[optB86b-vdW] AuInO2F2 in P2/m: magnetization M = 0.00 μ_B/atom